DFT results

According to OFR2, the yttrium aluminum gallium oxide Y<sub>4</sub>Al<sub>3</sub>GaO<sub>12</sub> [P-1] has a cell volume per atom of 10.3 Å³/atom.